Simulation summary

We ran ωB97M(2)//PBE0-D3(BJ) on the gas-phase reaction Sn(vinyl)Cl3 → SnHCl3 + C2H2 (remark: not checked against measurements) and found that its reaction enthalpy at 298 K is 169.7 kJ/mol. We ran CCSD(T)//PBE0-D3(BJ) on the gas-phase reaction Al(iPr-amd)(CH3)2 → Al(CH3CH(CH3)NC(CH2)NCH(CH3)CH3)(CH3) + CH4 (iPr-amd: N,N'-diisopropylacetamidinate) (remark: not checked against measurements) and found that its reaction enthalpy at 298 K is 137.2 kJ/mol. We ran optB88-vdW//PBE0-D3(BJ) on the gas-phase reaction SiBrCl3 → SiBrCl2 + Cl (remark: not checked against measurements) and found that its reaction enthalpy at 298 K is 423.4 kJ/mol. When the gas-phase reaction MoCl4(PMe3)2 + H2 → MoHCl3(PMe3)2 + HCl is calculated with ωB97M-V//PBE0-D3(BJ) (remark: not checked against measurements), the reaction enthalpy at 298 K is 82.8 kJ/mol, the Gibbs energy of reaction at 298 K and 1 bar is 77 kJ/mol, the Gibbs energy of reaction at 500 K and 1 bar is 73 kJ/mol and the Gibbs energy of reaction at 700 K and 1 bar is 70 kJ/mol. When the gas-phase reaction HfCp2Cl2 + SiH3OSiOSiH3 → Hf(SiCl(OSiH3)2)Cp2Cl (second reactant: a molecular model of a twofold Si, which is a silylene; surface modeled: silica) is calculated with PBE0-D3(BJ)//ωB97X-D3(BJ) (remark: not checked against measurements), the reaction enthalpy at 298 K is -124.5 kJ/mol. We ran ωB97M(2)//PBE0-D3(BJ) on the gas-phase reaction Ru(tBu-amd)2(CO)2 + NH3 → Ru(NH2)(tBu-amd)(CO)2 + HtBu-amd (tBu-amd: N,N'-di-tert-butylacetamidinato) (remark: not checked against measurements) and found that its reaction enthalpy at 298 K is 138.4 kJ/mol. When the gas-phase ligand exchange Ir(acac)(CO)2 + AlI3 → IrI(CO)2 + Al(acac)I2 (acac: acetylacetonate) is calculated with r2SCAN-D4//ωB97X-D3(BJ) (remark: not checked against measurements), the reaction enthalpy at 298 K is -73.3 kJ/mol. We ran ωB97M-V//ωB97X-D3(BJ) on the gas-phase protolysis Pt(acac)2 + HCl → Pt(acac)Cl + Hacac (Hacac: acetylacetone (enol), acac: acetylacetonate) (remark: this method missed its lab check on transition metals' reaction enthalpies) and found that its reaction enthalpy at 298 K is 105.5 kJ/mol, its Gibbs energy of reaction at 100 °C and 1 bar is 71.7 kJ/mol, its Gibbs energy of reaction at 200 °C and 1 bar is 62.5 kJ/mol, its Gibbs energy of reaction at 300 °C and 1 bar is 53.3 kJ/mol and its Gibbs energy of reaction at 400 °C and 1 bar is 44.3 kJ/mol. We ran r2SCAN-D4//ωB97X-D3(BJ) on the gas-phase reaction HfI4 + SiH(OSiH3)3 → HfHI3 + SiI(OSiH3)3 (second reactant: a molecular model of a hydride; surface modeled: silica) (remark: not checked against measurements) and found that its reaction enthalpy at 298 K is 107.2 kJ/mol. When the gas-phase reaction BH2(iPr) → BH + C3H8 is calculated with ωB97M-V//PBE0-D3(BJ) (remark: not checked against measurements), the reaction enthalpy at 298 K is 350.4 kJ/mol, the Gibbs energy of reaction at 298 K and 1 bar is 311 kJ/mol, the Gibbs energy of reaction at 500 K and 1 bar is 284 kJ/mol and the Gibbs energy of reaction at 700 K and 1 bar is 258 kJ/mol. When the gas-phase reaction GaCl2(NHiPr) → GaCl2(NH2) + propene is calculated with PBE0-D3(BJ) (remark: not checked against measurements), the reaction enthalpy at 298 K is 78.6 kJ/mol and the reaction entropy at 298 K and 1 bar is 179 J/(mol K). We ran CCSD(T)//ωB97X-D3(BJ) on the Al(CH2)(CH3)Cl + HCl abstraction channel of the gas-phase Cl + Al(CH3)2Cl reaction and found that its reaction enthalpy at 298 K is -16.6 kJ/mol. We ran r2SCAN-D4//ωB97X-D3(BJ) on the gas-phase reaction HfCl4 + Si(OH)(NH2)3 → Hf(OSi(NH2)3)Cl3 + HCl (second reactant: a molecular model of a silanol on nitride; surface modeled: silicon nitride) (remark: not checked against measurements; the new group bends back onto the metal, which a surface may not allow) and found that its reaction enthalpy at 298 K is -42.0 kJ/mol. We ran ωB97M-V//ωB97X-D3(BJ) on the gas-phase reaction MoCl5 + SiF(OSiH3)3 → MoCl4F + SiCl(OSiH3)3 (second reactant: a molecular model of a fluoride; surface modeled: silica) (remark: not checked against measurements) and found that its reaction enthalpy at 298 K is 33.7 kJ/mol, its Gibbs energy of reaction at 100 °C and 1 bar is 27.4 kJ/mol, its Gibbs energy of reaction at 200 °C and 1 bar is 26.0 kJ/mol, its Gibbs energy of reaction at 300 °C and 1 bar is 24.7 kJ/mol and its Gibbs energy of reaction at 400 °C and 1 bar is 23.5 kJ/mol. When the gas-phase reaction HfCpCl3 + Si(OH)(OSiH3)3 → Hf(OSi(OSiH3)3)Cl3 + CpH (second reactant: a molecular model of a lone silanol; surface modeled: silica) is calculated with ωB97M-V//ωB97X-D3(BJ) (remark: not checked against measurements), the reaction enthalpy at 298 K is 6.8 kJ/mol, the Gibbs energy of reaction at 100 °C and 1 bar is 19.1 kJ/mol, the Gibbs energy of reaction at 200 °C and 1 bar is 22.9 kJ/mol, the Gibbs energy of reaction at 300 °C and 1 bar is 26.8 kJ/mol and the Gibbs energy of reaction at 400 °C and 1 bar is 30.7 kJ/mol. When the gas-phase reaction WO2Br → WOBr + O is calculated with rev-vdW-DF2//PBE0-D3(BJ) (remark: not checked against measurements), the reaction enthalpy at 298 K is 744.7 kJ/mol. When the gas-phase reaction Al(N(CH3)2)2Cl → Al(N(CH3)2)2 + Cl is calculated with CCSD(T)//PBE0-D3(BJ) (remark: not checked against measurements), the reaction enthalpy at 298 K is 504.8 kJ/mol. We ran r2SCAN-D4//PBE0-D3(BJ) on the gas-phase reaction MoCp2H2 + NH3 → MoCp2H(NH2) + H2 (remark: not checked against measurements) and found that its reaction enthalpy at 298 K is 67.7 kJ/mol. We ran r2SCAN-D4//PBE0-D3(BJ) on the gas-phase reaction Mo(N(CH3)2)4 → Mo(N(CH3)2)3 + N(CH3)2 (remark: not checked against measurements) and found that its reaction enthalpy at 298 K is 268.5 kJ/mol. When the gas-phase reaction InH2(NMe2) → InH3 + MeN=CH2 is calculated with CCSD(T)//PBE0-D3(BJ) (remark: not checked against measurements), the reaction enthalpy at 298 K is 113.4 kJ/mol. We ran PBE0-D3(BJ)//ωB97X-D3(BJ) on MoOF4 + HCl → Mo(OH)ClF4 (addition, gas phase) (remark: not checked against measurements) and found that its reaction enthalpy at 298 K is 52.8 kJ/mol. We ran ωB97M-V//PBE0-D3(BJ) on the gas-phase reaction MoH(NMe2)3 → Mo(NMe2)2 + HNMe2 (remark: not checked against measurements; a ground state's spin is unsure) and found that its reaction enthalpy at 298 K is 178.0 kJ/mol, its Gibbs energy of reaction at 298 K and 1 bar is 130 kJ/mol, its Gibbs energy of reaction at 500 K and 1 bar is 95 kJ/mol and its Gibbs energy of reaction at 700 K and 1 bar is 62 kJ/mol. We ran CCSD(T)//PBE0-D3(BJ) on the gas-phase reaction BH2(nPr) → BH3 + propene (remark: not checked against measurements) and found that its reaction enthalpy at 298 K is 123.7 kJ/mol. When gas-phase ligand exchange between Pt(CH2CHCH2)2 and Zn(C2H5)2 to form Pt(CH2CHCH2)(C2H5) and Zn(CH2CHCH2)(C2H5) is calculated with CCSD(T)//ωB97X-D3(BJ) (remark: not checked against measurements), the reaction enthalpy at 298 K is 95.1 kJ/mol.